First-principles data

| crystal | system | functional | ionization potential (IP) [eV] |
|---|---|---|---|
| GeS | sheet, -1.2% biaxial strain in its plane | HSE06@PBE | 4.57 |